DFT results

[r2SCAN+rVV10] cation-codoped polar orthorhombic Hf0.5Zr0.5O2 containing Ga (9.38% of cation sites) and V (9.38% of cation sites), at zero stress, single quasirandom Hf13Zr13Ga3V3O64 supercell without domain walls, tensor axes: 1 long axis, 3 along P (P = 0 in fluorite) (remark: not checked against measurements): elastic modulus C44 = 73 GPa, elastic modulus C55 = 44 GPa, elastic modulus C66 = 84 GPa
[HSE06] bixbyite indium sesquioxide, Br dopant on an O site (Br_O), ground-state configuration in each charge state (remark: not checked against measurements): lowest principal value of the defect elastic dipole, q = +1, Fermi energy at the valence-band maximum (expansion positive) = 12.2 eV, elastic dipole tensor, middle principal component, q = +1, EF at VBM, positive if the defect expands the lattice = 15.4 eV, maximum principal elastic dipole, charge +1, EF − E_VBM = 0 (positive for expansion) = 24.6 eV
[r2SCAN+rVV10] wurtzite GaN with Mg on 33.3% of the cation sites and Ta on 16.7% of the cation sites, stress-free, one quasi-random Ga24Mg16Ta8N48 cell (remark: not checked against measurements): basal-plane static dielectric constant at fixed strain = 10.40, ε33^S (static) = 12.47
[LC-ωPBE-D3(BJ)/SMD//B3LYP-D4 with no outer waters] aqueous reaction taking the octahedral singlet complex [ScF3(H2O)3] to the trigonal bipyramidal singlet complex [ScF3(H2O)2], water gained or lost referenced to the liquid (remark: not checked against measurements): Gibbs energy change under standard-state conditions at 25 °C = 13.0 kJ mol⁻¹
[DD-r2SCAN] zinc-blende GaAs (F-43m), Cr on Ga's site, net spin 3 μB at charge 0 and 4 μB at charge -1: total mass-weighted distortion ΔQ (0/-1) = 2.35 amu^½ Å, max. atomic displacement, 0/-1 = 0.11 Å
[B3LYP-D4/C-PCM] the second transition state in the aqueous cleavage of the Si-Si bond of SiH2F-SiH3 (a cluster model of silicon) by HF, 3 further explicit waters, etchant at 1 mol/L, associative path; at this point: Si-Si breaks and H transfer: Si–Si distance to the leaving group = 2.971 Å, imag. freq. (abs. value) = 123 cm-1
[transition-state theory with Eckart tunneling on ωB97M-V//ωB97X-D3(BJ)] abstraction reaction SiH4 + H → SiH3 + H2 in the gas phase: base-10 logarithm of the limiting high-pressure rate constant k∞ in cm³ molecule⁻¹ s⁻¹ at 100 °C = -12.1, base-10 logarithm of the limiting high-pressure rate constant k∞ in cm³ molecule⁻¹ s⁻¹ at 200 °C = -11.6, base-10 logarithm of the limiting high-pressure rate constant k∞ in cm³ molecule⁻¹ s⁻¹ at 300 °C = -11.2, base-10 logarithm of the limiting high-pressure rate constant k∞ in cm³ molecule⁻¹ s⁻¹ at 400 °C = -11.0
[PBE0-D3(BJ)//ωB97X-D3(BJ)] gas-phase dissociation LaCl3(NCMe) → LaCl3 + MeCN, NCMe: acetonitrile (remark: not checked against measurements): BDE at 0 K = 1.14 eV